DFT results

crystal, symmetry, theory, result
FeGe3O8, Cmmm, r2SCAN+U, mass density 5.84 g/cm3
La2Co15Al2, "R-3m, no. 166", r²SCAN, mass density 7.93 g/cm3; cohesive energy E_c 4.58 eV per atom; DOS(E_F) 0.661 per eV per atom
MnUO4(CO3), "P2, no. 3", r2SCAN+rVV10, mass density 5.16 g/cm3; E_compound − E_competing phases 44 meV per atom; cohesive energy E_c 6.04 eV per atom
CuVO3, "Pnma, no. 62", r2SCAN+rVV10, mass density 5.22 g/cm3; cohesive energy E_c 5.47 eV per atom